First-principles data

formula & space group & functional & total energy with respect to the Pnc2 structure [meV/atom] \\
\hline
monoclinic aluminum tantalate & P2/c & SevenNet-0 (machine-learned potential) & -32.85 \\